Computed values

Compound  Symmetry  Method  CBM effective mass [mₑ]
trigonal C6Ge2Pb3Si  P31m, no. 157  DFT (PBE)  0.07
monoclinic Al3AsGa2Sb4  Cm, no. 8  DFT (PBEsol)  0.05
rhombohedral AsCdSe3  R-3, no. 148  r²SCAN+D3(BJ)  0.20
tetragonal As4Ga4InP  I-4, no. 82  DFT (PBEsol)  0.03
Pb4HfSnSb2O13  Cm  DFT-LDA  0.31
hexagonal BN  P-6m2, no. 187  GLLB-SC  0.85
SnSb2Te4  R-3m  TPSS  0.12
rhombohedral AsLiO6Sr3  R-3c, no. 167  PBEsol+D3  0.44